Simulation summary

PtAu8 (I4/mmm) by EV93 -> computed band gap 0.00 eV